the transition state in the aqueous cleavage of the Sn-O bond of Sn(OH)3-OSn(OH)3 (a cluster model of SnO2) by acid hydrolysis with H3O⁺, 1 further explicit water, etchant at 1 mol/L, hydrolysis; at this point: Sn-O breaks; B3LYP-D4/C-PCM; distance between the central Sn and the leaving O 3.219 Å; imaginary-mode frequency νi (magnitude) 61 cm⁻¹
amorphous oxide with a metal composition of In:Ga:Zn = 3:1:1, O atom (bonded to 2 In, 1 Ga and 1 Zn; 3.92 Å from the defect) at interstitial H (charge +1; as a hydroxyl; nearest metals In at 2.6 Å, In at 2.6 Å, In at 3.0 Å, Ga at 3.2 Å and In at 3.8 Å); HSE06 on r²SCAN geometries (remark: such values missed their lab check; a learned potential made the glass); NQCC C_Q for ¹⁷O 2.02 MHz
amorphous SiO2 with 4.1 OH per nm², reaction [C4H10O2Si]H* + Hf(NMe2)4 → [C4H10O2Si]Hf(NMe2)3* + HNMe2 (Hf(NMe2)4 = tetrakis(dimethylamido)hafnium) at a full inhibitor layer of butyltrihydroxysilane (bound by Si(nBu)(OH)3 + H* → SiC4H11O2* + H2O; 2.8 per nm²), 1.45 nm² cell; ωB97M-V//r²SCAN+rVV10 (remark: not checked against measurements; one patch of a glass that a learned potential made; the slab has a lower form); E(adsorbed products) − E(separated reactants) -2.29 eV; reaction energy from the separated reactants to the separated products -1.49 eV
unsupported (1̄01) nanosheet comprising 8 cationic layers of m-HfO₂ (P21/c), in-plane lattice relaxed, with areas as cut, bare; LDA on r²SCAN+rVV10 geometries (remark: not checked against measurements); surface energy (mean of both faces) 1.60 J/m2; energy above the bulk monoclinic (P21/c) polymorph 433.7 meV per cation; magnitude of the vacuum potential step across the slab 0.00 eV
antiperovskite Ca₃TlN, r2SCAN structure; PBEsol + Boltzmann transport with a constant mean free path (remark: not checked against measurements); orbital contribution to the transverse MR ratio (3-axis avg., B·λ = 100 T·nm) 0.90 %; orbital contribution to the transverse MR ratio (3-axis avg., B·λ = 1000 T·nm) 25 %; orbital magnetoresistance with field parallel to current (average of three axes, B times mean free path = 100 T nm) 0.057 %; orbital magnetoresistance with field parallel to current (average of three axes, B times mean free path = 1000 T nm) 1.3 %
an O vacancy near the interface of amorphous HfO2 on amorphous Al2O3, 4.1 Å into the amorphous HfO2 from interface 2, at a site bonded to 3 Hf, Fermi level at the VBM of amorphous HfO2, against O2 molecules; HISS (remark: one site in one model; not checked against measurements); E_form(q = +1) 1.19 eV; E_form(q = 0) 6.70 eV
4H-carborundum, substitutional Ag on the Si site (Ag(Si)), on the hexagonal site of Si, net spin 3 μB at charge 0 and 2 μB at charge -1; HSE06 hybrid DFT (remark: the spin is unsure; such values missed their lab check); luminescence band width at 0 K for capture of an electron by the defect with charge 0 0.33 eV; free-to-bound emission linewidth at 0 K (hole capture in charge state -1) 0.33 eV
TiO₂ (rutile phase, 8-f.u. supercell, 5 Ti replaced with Ge), one quasi-random cell, stress-free, space group Immm; r²SCAN+rVV10 (remark: not checked against measurements); effective number of neighbours coordinating titanium 6; largest deviation of Ti from its ideal lattice site 0.00 Å; largest deviation of O from its ideal lattice site 0.05 Å
N on O's site in amorphous Ga2O3, at an O site originally bonded to Ga at 1.79 Å, Ga at 1.86 Å, Ga at 1.98 Å; HSE06 (relaxed in HSE06) (remark: a learned potential made the glass; not checked against measurements, and a related check on crystals missed; one site in one model); donor level (+/0) below Ec 2.29 eV; acceptor level (0/−) below Ec 1.38 eV; transition level (+/−) above Ev 1.62 eV; donor level (+/0) above Ev 1.17 eV; acceptor level (0/−) above Ev 2.08 eV
(001)-oriented polar orthorhombic Hf₀.₅Zr₀.₅O₂ (space group Pca2_1) between short-circuited (110)-oriented molybdenum electrodes, 8 cation planes thick, ordered alloy, bcc Mo strained to fit the film, abrupt single-domain model, polarization counted from cubic fluorite, with Ti in place of all the outermost cations at its top interface, polarized away from the top interface; r²SCAN+rVV10 (remark: not checked against measurements); Pz(mid-film structure) − Pz(cubic fluorite) at zero field 57.7 μC/cm2; D (mid-film) 58.3 μC/cm2; through-thickness strain in the middle of the film relative to bulk strained to the same in-plane lattice -0.1 %; bulk value of the average out-of-plane cation–anion polar shift 0.29 Å
gaseous CuBr2; PBE0-D3(BJ); molecular dipole 0.00 D; HOMO eigenvalue -8.28 eV; calculated energy difference between the LUMO and the HOMO 2.41 eV; zero-point energy (ZPE) 4.5 kJ mol⁻¹; standard absolute molar entropy, 298 K 302 J/(mol K); harmonic wavenumber of the strongest infrared band 400 cm⁻¹
CH₃ on EtCp-precovered Ru(0001) (1.9 EtCp/nm²), 1.59 nm² cell; rev-vdW-DF2; q_ads (Bader) -0.34 e; adsorption-induced work function shift Δφ -0.16 eV; largest harmonic frequency of the adsorbed species 2783 cm⁻¹
baddeleyite (zirconium(IV) oxide), substitutional Re on the Zr site (Re(Zr)), net spin 1 μB at charge -2 and 0 μB at charge -3; HSE06 hybrid DFT (remark: one charge is never the lowest (negative U); the spin is unsure; such energies were too low in their lab check); vertical photoionization energy for electron emission from charge state -3 1.47 eV
neutral B atom interacting with a neutral Ge atom in vacuum, lowest electronic state found, classical scattering by the repulsive part of the potential, by centre-of-mass energy; scalar-relativistic Hartree-Fock (remark: not checked against measurements); momentum-transport cross section for collisions at 100 eV 2.11 Å²; momentum-transport cross section for collisions at 300 eV 1.11 Å²; momentum-transport cross section for collisions at 1000 eV 0.504 Å²; momentum-transport cross section for collisions at 3000 eV 0.200 Å²
fluorine-terminated m-ZrO₂(1̄11) with a F surface density of 18.0 nm⁻², reaction Zr(NH3)2* + 4 F* → Zr vacancy + ZrF4(NH3)2(g) at a top Zr atom (originally bonded to already come out onto the surface, 6.4 Å from its site, and has 6 F), in a rebuilt form of the surface, 1.33 nm² cell; HSE06-D3(BJ)//r²SCAN+rVV10 (remark: not checked against measurements; includes a rearrangement of the surface; the surface has many rebuilt forms, and lower ones may exist; the surface is metastable, as it has a lower form); desorption energy of the etching product 3.49 eV
GaN (gallium mononitride), substitutional Se on the N site (Se(N)); HSE06 hybrid DFT; nearest-neighbour Se–Ga distance, charge state +1 2.31 Å; off-center displacement of Se (charge state +1) 0.07 Å
antipolar Pbca phase of Hf₀.₅Zr₀.₅O₂ with La substituted on 6.25% of the cation sites and 1.56% of the O sites vacant for charge compensation, clamped to the polar phase's (001) plane at -2% biaxial strain, in its own lowest orientation, one quasi-random Hf15Zr15La2O63 cell; r²SCAN+rVV10 (remark: not checked against measurements); ΔE relative to the polar Pca2_1 film -37.9 meV per formula unit
Cl substituting for Ti at the metastable form of the coincidence interface of C54 TiSi2(001) with N-terminated wurtzite AlN(000-1), substituting on the most compressed Ti site, one solute atom per 0.79 nm², matched at 4:9 surface cells, rotated by 0.1°, AlN strained by 2.5% and 1.9%, with a the shortest axis and c the longest; r2SCAN meta-GGA (remark: not checked against measurements; an idealized interface, with no sites tried inside the AlN; the clean interface may be only metastable; the solute relaxes over 1 Å off that site); ΔE_seg from a substitutional site in bulk TiSi₂ (negative = attractive) -3.98 eV
interstitial oxygen in amorphous InGaZnO₄ quenched at 270 K/ps, at a site where it rests at charge 0 as a peroxide ion, with O bonded to In at 2.16 Å, In at 2.19 Å, Zn at 2.37 Å, and O bonded to Zn at 1.96 Å, Zn at 2.06 Å, Fermi level at the conduction band minimum, against ½O2; DD-PBE0 (remark: a learned potential made the glass; not checked against measurements, and a related check on crystals missed; one site in one model); E_form, charge state 0 0.74 eV; E_form, charge state -2 -1.87 eV
TiN (titanium(III) nitride), r2SCAN structure; r2SCAN meta-GGA; mean Fermi velocity vF 7.58 ×10⁵ m/s
Nb (columbium), Al at a substitutional site (Al(Nb)); DFT (PBEsol) (remark: this method missed its lab check); isotropic elastic dipole (positive for lattice expansion) -2.5 eV
near-interface Si dangling bond backed by three O, SiO₂ on Si₀.₅Ge₀.₅(001) strained to Si, 3.6 Å into the amorphous SiO2 from interface 2, total charge 0, reaction: Si• + HCl → Si-Cl + H; r2SCAN meta-GGA (remark: one path at one site in one model; an end point may not be fully relaxed; not checked against measurements); energy of the initial state with respect to the neutral dangling bond plus free HCl -0.09 eV; energy of the transition state with respect to the neutral dangling bond plus free HCl 0.27 eV; energy of the reaction-path end point relative to the neutral dangling bond and HCl at infinite separation -0.46 eV; reaction energy from isolated reactants to isolated products -0.43 eV
amorphous oxide with a metal composition of In:Ga:Zn = 2:1:1, In atom (bonded to 5 O; to 4 O without the defect; 3.53 Å from the defect) at an O vacancy holding one H (charge +1; as H on metal; the missing O was bonded to 3 In and 1 Zn; nearest metals Zn at 1.9 Å, In at 2.2 Å, In at 2.4 Å, In at 2.6 Å and In at 3.5 Å); r2SCAN meta-GGA (remark: such values missed their lab check, which had only other elements; a learned potential made the glass); indium-115 quadrupolar coupling C_Q 261 MHz; EFG tensor asymmetry 0.67
gas-phase dissociative electron attachment e⁻ + Zr(NHMe)(OMe)3 → Zr(OMe)3⁻ + NHMe; ωB97M-V//ωB97X-D3(BJ) (remark: not checked against measurements); thermodynamic threshold (T = 0 K) 3.61 eV